DFT results

1. CdPbTe$_{2}$ [#156]: GGA-PBE formation energy -0.32 eV/atom